First-principles data

Q: What does HSE give for B₃NO₃ (R32)?
A: The calculated E_g^dir is 6.12 eV, the theoretical density is 1.02 g/cc and the energy above the convex hull of competing phases is 28 meV atom⁻¹.

Task: estimate the r²SCAN+U result for Na₂NiO₄Pb (C2/c) (temperature: 300) (remark: without scattering by spins).
Answer: largest principal value of the r2SCAN+U BTE lattice thermal conductivity tensor at 300 K 4.99 W/m-K, directionally averaged isotopically pure lattice thermal conductivity κ_lat at 300 K from the Boltzmann transport equation with r²SCAN+U 3.81 W/m-K, κ_L along a at 300 K (BTE, r2SCAN+U) 3.33 W/m-K, b-axis κ_L at 300 K from the phonon BTE with r2SCAN+U 3.13 W/m-K and c-axis lattice thermal conductivity at 300 K from the Boltzmann transport equation with r2SCAN+U 4.64 W/m-K